[r²SCAN] TiNbC (P3m1), (11-20) surface, 7.6 Å film: E_surf = 2.90 J m⁻²
[PBEsol+D3] Na2MgCl4 (Pbam), (100) surface, 10.3 Å film: E_vac − E_CBM = 2.42 eV
[GGA-PBE] TiSi3C4 (No. 160), point defect Cu_i^{0}, supercell size: 32 atoms: calculated largest gap near EF = 0.774 eV, calculated HOMO-LUMO gap = 0.000 eV
[HSE] 2H-WSe2, point defect v_W^{0}, biaxial ε∥ = +0.8% on (0001), 24 atoms/cell (remark: doubtful: the moment doesn't fit the electron count, so bands are partly filled on this k-mesh): calculated HOMO-LUMO gap = 0.000 eV, net μ_spin per cell = 1.5 μB, largest on-site spin moment = 0.143 μB
[PBE+D3(BJ)] TiMoSSe3 (No. 156), point defect v_S^{0}, 24-atom supercell, referenced to the pure elements: ΔEf = 3.70 eV
[Stillinger-Weber (force field)] Cd2HgZnS2Se2 (Aem2): compression modulus = 63 GPa
[LAK] TiFeS2 (No. 164) (remark: doubtful): N(E) within ~0.4 eV of EF = 0.582 states/eV per atom, spin polarisation in the vicinity of the Fermi level = -61.39 %, largest on-site spin moment = 3.132 μB
[GGA-PBEsol] ZnTe (F-43m), Sb substituting for Te, 1 in 16 (remark: doubtful: it includes the strain energy of another functional's geometry): energy of substitution = 1.40 eV